First-principles data

When Ca₂Pd₃Sb [P6₃/mmc] is calculated with HSE12s, the density of states N(E) averaged over approximately E_F ± 0.4 eV is 0.432 states/eV per atom.